formula & space group & case & method & result \\
\hline
IrWO5 & Amm2 & - & hybrid DFT (HSE06) & electronic density of states near the Fermi level (within about 0.4 eV) 0.189 states/eV per atom \\
MgLu3Rh3Cu2 & Amm2 & - & DFT-PBEsol & electronic density of states near the Fermi level (within about 0.4 eV) 0.441 states/eV per atom \\
ZrAu6Ag & C2/m & neutral vacancy on the gold sublattice (V_Au) (next to 2 Ag, 8 Au and 2 Zr), 32 atoms/cell & DFT (LDA) & electronic density of states near the Fermi level (within about 0.4 eV) 0.414 states/eV per atom \\
Cu2HgSnSe2Te2 & Fmm2 & neutral Se-on-Te antisite, 32-atom cell & r2SCAN+D3(BJ)-ATM & electronic density of states near the Fermi level (within about 0.4 eV) 0.141 states/eV per atom \\
Ag5Cd & C2/m & - & WC & electronic density of states near the Fermi level (within about 0.4 eV) 0.276 states/eV per atom \\
La2GaTe & Cmcm & - & DFT-PBEsol & electronic density of states near the Fermi level (within about 0.4 eV) 0.827 states/eV per atom \\
Ta3MoAs3P & Cm & - & SOGGA & electronic density of states near the Fermi level (within about 0.4 eV) 0.379 states/eV per atom \\
Ba3CrN3 & P6_3/m & carbon on the nitrogen site (C_N), 1 out of 12 & DFT-PBEsol & electronic density of states near the Fermi level (within about 0.4 eV) 0.187 states/eV per atom; spin polarization near EF -7.46 %; total spin moment per cell 1.035 μ_B; largest single-site spin moment (m_max) 0.037 μ_B \\
W3MoSi2C6 & P3m1 & - & DFT-PBEsol & electronic density of states near the Fermi level (within about 0.4 eV) 0.484 states/eV per atom \\
Sc6ZnIn & P4/mmm & - & r2SCAN+SOC & electronic density of states near the Fermi level (within about 0.4 eV) 1.321 states/eV per atom \\
ScHfRhZn & F-43m & neutral vacancy on the rhodium sublattice (V_Rh), 32 atoms/cell & HSE03 & electronic density of states near the Fermi level (within about 0.4 eV) 0.536 states/eV per atom \\
Y2Fe2CSi2 & C2/m & - & HISS & electronic density of states near the Fermi level (within about 0.4 eV) 0.264 states/eV per atom \\
PdNi2Si2 & P4/mbm & - & DFT-PBEsol & electronic density of states near the Fermi level (within about 0.4 eV) 0.183 states/eV per atom; modulus of rigidity (Hill average) 73.43 GPa; isotropic Young's modulus in the Voigt–Reuss–Hill (VRH) scheme 197.0 GPa; C11 330.4 GPa; C12 150.4 GPa; C13 161.4 GPa \\
Cu3Si (tricopper silicide) & Pmmn & - & DFT (LDA) & electronic density of states near the Fermi level (within about 0.4 eV) 0.259 states/eV per atom \\
TiW7 & P-4m2 & - & mBEEF & electronic density of states near the Fermi level (within about 0.4 eV) 0.651 states/eV per atom \\
NbMo3S2Se6 & P-6m2 & iodine on the selenium site (I_Se) (site 3 of 3), 1 out of 18 & HISS & electronic density of states near the Fermi level (within about 0.4 eV) 0.279 states/eV per atom \\
RuSn2 & I4/mcm & palladium on the ruthenium site (Pd_Ru), 1 out of 8 & hybrid DFT (HSE06) & electronic density of states near the Fermi level (within about 0.4 eV) 0.408 states/eV per atom \\
AuAg4Ga & Amm2 & aluminum on the gallium site (Al_Ga), 1 out of 6 & DFT-PBEsol & electronic density of states near the Fermi level (within about 0.4 eV) 0.263 states/eV per atom \\
Hf4FeSi & P4/mcc & - & DFT-PBEsol & electronic density of states near the Fermi level (within about 0.4 eV) 1.080 states/eV per atom; modulus of rigidity (Hill average) 40.84 GPa; isotropic Young's modulus in the Voigt–Reuss–Hill (VRH) scheme 111.1 GPa; C11 221.5 GPa; C12 122.8 GPa; C13 93.06 GPa \\
Hf6PtGe2 & P31m & - & r2SCAN+SOC & electronic density of states near the Fermi level (within about 0.4 eV) 0.787 states/eV per atom \\
V3Rh5 & Amm2 & - & DFT-PBEsol & electronic density of states near the Fermi level (within about 0.4 eV) 1.003 states/eV per atom \\
CoNi2Cu5 & Pm & - & HSEsol & electronic density of states near the Fermi level (within about 0.4 eV) 0.265 states/eV per atom; spin polarization near EF -19.57 %; largest single-site spin moment (m_max) 2.180 μ_B \\
TiNi4Au & F-43m & neutral hydrogen in an interstitial position (H_i), 24 atoms/cell & DFT (r2SCAN) & electronic density of states near the Fermi level (within about 0.4 eV) 0.671 states/eV per atom \\
Cr (chromium) & Pm-3n & - & SCAN & electronic density of states near the Fermi level (within about 0.4 eV) 0.667 states/eV per atom \\
Ta16Ru2C9 & C2/m & middle pair & hybrid DFT (HSE06) & electronic density of states near the Fermi level (within about 0.4 eV) 0.308 states/eV per atom \\
Ta4W3Ir & Pmmm & niobium on the tantalum site (Nb_Ta) (next to 2 Ir and 6 W), 1 out of 16 & vdW-DF-C09 & electronic density of states near the Fermi level (within about 0.4 eV) 0.530 states/eV per atom \\
SrGaSi & I41md & neutral C interstitial, 30-atom cell & r2SCAN+D3(BJ)-ATM & electronic density of states near the Fermi level (within about 0.4 eV) 0.353 states/eV per atom \\
Mg3La4Ge & P4/mmm & - & DFT (r2SCAN) & electronic density of states near the Fermi level (within about 0.4 eV) 0.904 states/eV per atom \\
Ti3NiS6 & P-31c & hafnium on the titanium site (Hf_Ti) (site 2 of 2), 1 out of 12 & DFT (r2SCAN) & electronic density of states near the Fermi level (within about 0.4 eV) 0.443 states/eV per atom \\
YIr3AlB & P6_3/mmc & - & DFT (r2SCAN) & electronic density of states near the Fermi level (within about 0.4 eV) 0.438 states/eV per atom; modulus of rigidity (Hill average) 101.0 GPa; isotropic Young's modulus in the Voigt–Reuss–Hill (VRH) scheme 261.9 GPa; VRH Poisson's ratio 0.297; polycrystalline longitudinal sound velocity 5.236 km/s; polycrystalline transverse sound velocity 2.813 km/s \\
Ta3Si5C8 & P3m1 & niobium on the tantalum site (Nb_Ta) (site 1 of 3), 16.7% Nb-doped & AM05 & electronic density of states near the Fermi level (within about 0.4 eV) 0.320 states/eV per atom \\
Au2Al & I4_1/amd & neutral gold on the aluminum site (Au_Al), 30 atoms/cell & MS-B86bl & electronic density of states near the Fermi level (within about 0.4 eV) 0.323 states/eV per atom \\